According to r2SCAN, with independent particles, Heusler Fe$_2$VSi has a film's extinction coefficient k at 193 nm of 2.04, a film's refractive index n at 193 nm of 1.80 and a thickness for an optical density of 3 at 193 nm of 52 nm.

At the r2SCAN, with independent particles level, MnFe5 (Amm2) shows a film's extinction coefficient k at 193 nm of 1.52, a film's refractive index n at 193 nm of 1.01 and a thickness for an optical density of 3 at 193 nm of 74 nm.

According to r2SCAN with the gap of HSE06, with independent particles, Sr$_5$Bi$_2$O$_2$ (P4/mmm) has a film's extinction coefficient k at 193 nm of 1.46 and a film's refractive index n at 193 nm of 1.25.

According to r2SCAN, with independent particles, Sm2Rh3Ge (R-3m) has a film's extinction coefficient k at 193 nm of 2.09, a film's refractive index n at 193 nm of 1.43 and a thickness for an optical density of 3 at 193 nm of 52 nm.

According to r2SCAN, with independent particles, Tm3MgRh4 (R-3m) has a film's extinction coefficient k at 193 nm of 1.98, a film's refractive index n at 193 nm of 1.66 and a thickness for an optical density of 3 at 193 nm of 54 nm.

According to r2SCAN, with independent particles, Mn$_6$Ru$_2$H (I4/mmm) has a film's extinction coefficient k at 193 nm of 1.93 and a film's refractive index n at 193 nm of 0.96.

According to r2SCAN, with independent particles, Y$_6$N$_5$ (C2/m) has a film's extinction coefficient k at 193 nm of 1.13, a film's refractive index n at 193 nm of 2.30 and a thickness for an optical density of 3 at 193 nm of 92 nm.

At the r2SCAN, with independent particles level, PdAg (Pm$\bar{3}$m) shows a film's extinction coefficient k at 193 nm of 1.19, a film's refractive index n at 193 nm of 1.05 and a thickness for an optical density of 3 at 193 nm of 94 nm.

At the r2SCAN, with independent particles level, Ti$_4$O$_3$N (Pm$\bar{3}$m) shows a film's extinction coefficient k at 193 nm of 0.90, a film's refractive index n at 193 nm of 2.16 and a thickness for an optical density of 3 at 193 nm of 116 nm.

At the r2SCAN, with independent particles level, W$_6$Fe$_7$ (R$\bar{3}$m) shows a film's extinction coefficient k at 193 nm of 2.69 and a film's refractive index n at 193 nm of 1.27.

At the r2SCAN, with independent particles level, LaNi$_3$In$_6$ (Pmmn) shows a film's extinction coefficient k at 193 nm of 2.18 and a film's refractive index n at 193 nm of 0.88.

At the r2SCAN, with independent particles level, SmMn$_6$Ge$_6$ (P6/mmm) shows a film's extinction coefficient k at 193 nm of 2.54, a film's refractive index n at 193 nm of 1.67 and a thickness for an optical density of 3 at 193 nm of 42 nm.

At the r2SCAN, with independent particles level, LaYAu2 (Amm2) shows a film's extinction coefficient k at 193 nm of 1.88 and a film's refractive index n at 193 nm of 1.68.

At the r2SCAN, with independent particles level, Sc3RhZn2 (P-3m1) shows a film's extinction coefficient k at 193 nm of 2.16 and a film's refractive index n at 193 nm of 1.29.

At the r2SCAN+rVV10 with the gap of HSE06, with independent particles level, In$_2$AlAs$_3$ (Imm2) shows a film's extinction coefficient k at 193 nm of 2.70 and a film's refractive index n at 193 nm of 1.52.

According to r2SCAN, with independent particles, La$_7$Sn$_3$N$_2$ (Cmmm) has a film's extinction coefficient k at 193 nm of 1.90, a film's refractive index n at 193 nm of 1.02 and a thickness for an optical density of 3 at 193 nm of 59 nm.